Computed values

According to rev-vdW-DF2, the CH2CH2CHCHCH ring adsorbed on Rh(211) has a shortest C–Rh bond length between adsorbate and surface of 2.10 Å and a d_max(C-C) within the adsorbate of 1.55 Å.